DFT results

We ran PBEsol on intermetallic Mn3Co in Pm-3m (remark: doubtful) and found that its density of states within about 0.4 eV of the Fermi level is 1.381 states/eV per atom. When B2 MnPd in Pm-3m (-2.4% biaxial strain in the (001) plane) is calculated with MACE-MPA-0 (machine-learned potential) (remark: not the ground state), the lowest optical phonon at the zone centre (negative if imaginary) is 178.8 cm⁻¹. When Na3Ag3As2 (sodium silver arsenide) in R-3m is calculated with PBEsol, the volume is 22.7 Å³ per atom. We ran PET-OMAD-S (machine-learned potential) on GeSi3 in P-4m2 ((001) biaxial strain, ε = +0.75%) and found that its volume is 20.8 Å³ per atom. When intermetallic Ta3Ir5 in Amm2 (at 3 GPa) is calculated with PET-MAD-S 1.6 (machine-learned potential) (remark: without LO-TO splitting), the highest zone-center phonon frequency is 212 cm⁻¹. We ran HSE06 on InLiSeTe in R3m and found that its theoretical band gap is 1.83 eV. We ran HSE06 on chalcopyrite GaAgS2 (uniaxial [110] strain of -1.2%) and found that its mean transverse strain is 0.419 %. When Cu5Ge (copper germanide) in R32 is calculated with PBEsol, the volume is 11.9 Å³ per atom. We ran rev-vdW-DF2 on MoTiSe3Te in P3m1 and found that its lowest optical phonon at the zone centre (negative if imaginary) is 23.39 cm⁻¹. We ran r2SCAN+rVV10 on Sn3Se4Te2 in P-3m1 (remark: doubtful: it includes the strain energy of another functional's geometry) and found that its formation energy is -0.31 eV per atom. When SnGe3S8 in P-4 (using the SnGe3Se8 cell parameters) is calculated with r2SCAN50, the theoretical smallest direct gap is 5.918 eV. We ran GW (G0W0@HSE06) on SnSiO3 in R-3 (using the ZnSiO3 cell parameters) (remark: doubtful: a control may not isolate what it is meant to, or may not be quite as described) and found that its theoretical band gap is 1.72 eV.